First-principles data

Formula	Theory	Remark	ΔE of reaction with adsorbates at infinite separation [eV]
*Al(CH₃)₃Br → *Al(CH₃)₃ + *Br over Mo(110)	RPBE//rev-vdW-DF2	this method puts whole depositions too far uphill; an adsorbate has partly split; a pose with a barely broken bond is lower	-0.75